First-principles data

Task: estimate the HSE06 on r2SCAN geometries result for an O atom (bonded to 3 In and 1 Ga; 3.11 Å from the defect) at interstitial H (charge +1; as a hydroxyl; nearest metals Ga at 2.5 Å, In at 2.6 Å, Ga at 2.6 Å, In at 2.7 Å and In at 2.9 Å) in amorphous In-Ga oxide (In:Ga = 1:2) (remark: such values missed their lab check; a learned potential made the glass).
Answer: oxygen-17 quadrupolar coupling C_Q 1.43 MHz

Q: What does r2SCAN meta-GGA give for an O atom (bonded to 1 In and 2 Zn; 1.99 Å from the defect) at interstitial H (charge -1; as a hydroxyl; nearest metals Zn at 2.4 Å, Zn at 2.6 Å, In at 2.7 Å, In at 2.8 Å and In at 2.8 Å) in amorphous In-Zn oxide (In:Zn = 2:1) (remark: such values missed their lab check; a learned potential made the glass; it may ionize in a larger cell; metals trap two of the electrons, and in HSE06 such forms are almost never as stable as charge +1)?
A: The oxygen-17 quadrupolar coupling C_Q is -5.09 MHz and the ηQ is 0.61.